B2GP-PLYP-D3(BJ)//ωB97X-D3(BJ) run on dissociative electron ionisation of an isolated HfH2Cl molecule giving neutral HfH2, Cl⁺ and 2 outgoing electrons (remark: not checked against measurements) finished: thermodynamic energy threshold E_thr at 0 K = 18.41 eV